Calculated properties

When Be2HgZnS4 (Cm) is calculated with HSE06, the cell volume per atom is 18 Å³/atom.